DFT results

PBEsol+SOC predicts that FePt6Ni [P4/mmm] (+2% (001) biaxial strain) has an electronic density of states near the Fermi level (within about 0.2 eV) of 1.182 states/eV per atom, a maximum local spin moment of 3.127 μB and a largest magnitude of the atomic orbital moment μL of 0.092 μB. MVS predicts that Cu3Al5 [C2/m] (at 4 gigapascals) has an electronic density of states near the Fermi level (within about 0.2 eV) of 0.293 states/eV per atom. DFT-PBEsol predicts that B2 PtTi (at 16 gigapascals) has an electronic density of states near the Fermi level (within about 0.2 eV) of 1.310 states/eV per atom, a mean Fermi speed of 4.234 10⁵ m/s, an elastic stiffness coefficient c11 of 212.9 GPa, an elastic stiffness coefficient c12 of 302.4 GPa and an elastic stiffness coefficient c44 of 77.76 GPa. DFT-r2SCAN gives Pd4Cu2InGa [I4/mmm] an electronic density of states near the Fermi level (within about 0.2 eV) of 0.207 states/eV per atom. DFT-r2SCAN predicts that HfCr2N [Cmmm] has an electronic density of states near the Fermi level (within about 0.2 eV) of 0.817 states/eV per atom and a mean Fermi speed of 2.366 10⁵ m/s. MS2 gives V3Re5 [P4/mmm] an electronic density of states near the Fermi level (within about 0.2 eV) of 0.748 states/eV per atom. DFT-r2SCAN gives MnB4 [Pnnm] (+1% biaxial strain in the (100) plane) an electronic density of states near the Fermi level (within about 0.2 eV) of 0.113 states/eV per atom, a spin polarization around the Fermi energy of 0.03 % and a maximum local spin moment of 0.765 μB. DFT-HSE06 gives La3Cu2Sn4 [C2/m] (under biaxial strain of +2% in the (100) plane, other dimensions fixed) an electronic density of states near the Fermi level (within about 0.2 eV) of 0.316 states/eV per atom, an E(ε) − E(0) of 11.64 meV atom⁻¹ and a mean in-plane normal stress in the tension-positive convention of 3.313 GPa. DFT-PBEsol gives Fe8Ag [I4/mmm] an electronic density of states near the Fermi level (within about 0.2 eV) of 1.054 states/eV per atom, a spin polarization around the Fermi energy of -11.17 % and a maximum local spin moment of 2.414 μB. DFT-HSE06 gives FeB [P-6m2] (-0.75% uniaxial strain along [1-100]) an electronic density of states near the Fermi level (within about 0.2 eV) of 0.270 states/eV per atom, a mean Fermi speed of 5.732 10⁵ m/s, an E(ε) − E(0) of 0.643 meV atom⁻¹ and a longitudinal stress in uniaxial tension (+) or compression (−) of -3.503 GPa. HSEsol predicts that MnRh5Cu2 [I4/mmm] (+0.8% biaxial strain in the (100) plane) has an electronic density of states near the Fermi level (within about 0.2 eV) of 0.667 states/eV per atom, a spin polarization around the Fermi energy of 29.09 % and a maximum local spin moment of 4.189 μB. MS-PBEl gives Cu3Sb [Pm-3m] an electronic density of states near the Fermi level (within about 0.2 eV) of 0.276 states/eV per atom and a mean Fermi speed of 10.04 10⁵ m/s. DFT-r2SCAN predicts that CaNbB4 [P6/mmm] has an electronic density of states near the Fermi level (within about 0.2 eV) of 0.319 states/eV per atom, a Voigt–Reuss–Hill shear modulus of 190.4 GPa, a Young's modulus (Voigt–Reuss–Hill average) of 430.0 GPa, an elastic stiffness coefficient c11 of 506.9 GPa, an elastic stiffness coefficient c12 of 50.12 GPa and an elastic stiffness coefficient c13 of 65.76 GPa. DFT-PBEsol predicts that BaSbAs2 [C2/m] has an electronic density of states near the Fermi level (within about 0.2 eV) of 0.143 states/eV per atom. DFT-HSE06 predicts that Cd4Sb2S [I4/mmm] has an electronic density of states near the Fermi level (within about 0.2 eV) of 0.263 states/eV per atom. DFT-PBEsol gives TiMo5Ir2 [P-4m2] (+4.5% strain applied along the [100] axis) an electronic density of states near the Fermi level (within about 0.2 eV) of 1.082 states/eV per atom, an E(ε) − E(0) of 37.19 meV atom⁻¹ and a longitudinal stress in uniaxial tension (+) or compression (−) of 16.94 GPa. r2SCAN+rVV10 gives MgMnPd6 [I4mm] an electronic density of states near the Fermi level (within about 0.2 eV) of 0.784 states/eV per atom, a spin polarization around the Fermi energy of -22.16 % and a maximum local spin moment of 4.179 μB. DFT-r2SCAN predicts that PtCo3Al4 [P4/mmm] (+1.5% strain applied along the [110] axis) has an electronic density of states near the Fermi level (within about 0.2 eV) of 0.323 states/eV per atom, an E(ε) − E(0) of 2.340 meV atom⁻¹ and a longitudinal stress in uniaxial tension (+) or compression (−) of 4.066 GPa. OFR2 predicts that Sr2PdLiAs2 [P-6m2] (+0.5% strain applied along the [010] axis) has an electronic density of states near the Fermi level (within about 0.2 eV) of 0.530 states/eV per atom. DFT-r2SCAN predicts that CrTeO6 [P4/mmm] has an electronic density of states near the Fermi level (within about 0.2 eV) of 0.234 states/eV per atom. DFT-r2SCAN predicts that Fe5Co2Pd [I-4m2] (+0.5% (001) biaxial strain) has an electronic density of states near the Fermi level (within about 0.2 eV) of 0.692 states/eV per atom, a spin polarization around the Fermi energy of -65.07 % and a maximum local spin moment of 2.932 μB. r2SCAN-L gives Fe [Fm-3m] (remark: doubtful: the cell isn't fully relaxed) an electronic density of states near the Fermi level (within about 0.2 eV) of 1.271 states/eV per atom, a mean Fermi speed of 2.783 10⁵ m/s, a spin polarization around the Fermi energy of -35.41 % and a maximum local spin moment of 2.468 μB. In experiments on Fe (fcc, Fm-3m), the ordered moment is 0.7 μB (for Fe, metastable fcc phase). DFT-r2SCAN gives A15 Nb3Al [Pm-3n] (at 1.5 GPa) an electronic density of states near the Fermi level (within about 0.2 eV) of 1.479 states/eV per atom. DFT-r2SCAN predicts that HfNbAg [I4mm] (fixed HfZrAg cell) has an electronic density of states near the Fermi level (within about 0.2 eV) of 1.430 states/eV per atom, a mean Fermi speed of 2.387 10⁵ m/s, an elastic stiffness coefficient c11 of 106.6 GPa, an elastic stiffness coefficient c12 of 40.25 GPa, an elastic stiffness coefficient c13 of 118.7 GPa and an elastic stiffness coefficient c33 of 78.19 GPa. DFT-PBEsol predicts that Sr2Co2CuO5 [Amm2] (fixed Ca2Co2CuO5 cell) has an electronic density of states near the Fermi level (within about 0.2 eV) of 0.642 states/eV per atom, a spin polarization around the Fermi energy of -55.25 % and a maximum local spin moment of 1.445 μB. DFT-HSE06 predicts that HgGaSe2 [I4/mcm] (at 8 gigapascals) has an electronic density of states near the Fermi level (within about 0.2 eV) of 0.324 states/eV per atom. DFT-HSE06 predicts that PtTiMoS6 [P3m1] (fixed PtSnMoS6 cell) has an electronic density of states near the Fermi level (within about 0.2 eV) of 0.102 states/eV per atom. DFT-PBEsol gives Hf2MnFeIr2Al2 [P-4m2] an electronic density of states near the Fermi level (within about 0.2 eV) of 0.653 states/eV per atom, a spin polarization around the Fermi energy of -83.28 %, a maximum local spin moment of 0.966 μB, a magnetocrystalline anisotropy energy (MAE, easy axis positive) of -0.060 meV atom⁻¹, a MAE density (easy axis if positive) of -0.670 MJ/m³ and an orbital moment m_orb of the most strongly magnetic element of 0.064 μB. AM05 predicts that Ca2LiAuIn4 [Amm2] (fixed Sr2LiAuIn4 cell) has an electronic density of states near the Fermi level (within about 0.2 eV) of 0.398 states/eV per atom. LDA+SOC gives Pd3Zn2In [P4/mmm] (-3.6% uniaxial strain along [100]) an electronic density of states near the Fermi level (within about 0.2 eV) of 0.311 states/eV per atom. r2SCAN+rVV10 predicts that Pd3Ga [P63/mmc] has an electronic density of states near the Fermi level (within about 0.2 eV) of 0.790 states/eV per atom. rMS-RPBEl gives MgZnSiAl2 [I4mm] an electronic density of states near the Fermi level (within about 0.2 eV) of 0.307 states/eV per atom.